compound  symmetry  system  functional  quadrupole coupling constant CQ(²⁷Al) [MHz]  net spin within the atom's Voronoi cell [electrons]
alpha-Al2O3  R-3c  Ta on Al's site, charge +1, spin 1/2, about C1 symmetry, nucleus: Al with 6 O at 1.82 to 2.01 Å, 2.87 Å from the atom with the most spin  r2SCAN on HSE06 geometries  -2.52  0.005
wurtzite aluminium nitride  -  Ir_{Al}, charge +1, spin 1/2, about C1 symmetry, nucleus: Al with 4 N at 1.88 to 1.92 Å, 3.23 Å from the atom with the most spin  PBEsol on HSE06 geometries  -2.18  0.005
4H-carborundum  -  (Al_{Si}–C_{Si}) defect complex, 4H polytype, charge 0, spin 1/2, on the quasi-cubic site of Si and the quasi-cubic site of Si, about C1 symmetry, nucleus: Al with 4 C at 1.95 to 2.16 Å, part of the defect, 2.16 Å from the atom with the most spin  r2SCAN on HSE06 geometries  12.1  0.036